Simulation summary

Calculations on tetragonal Sb4Y2Zn in P-4m2 with DFT-PBEsol yield a resistivity at 300 K of 19.7 μΩ cm.
With DFT-PBEsol, we obtain for Bf-titanium monoboride a resistivity at 300 K of 14.5 μΩ cm. Experimentally, TiB (Pnma) has a resistivity of 40 μΩ cm (293 K).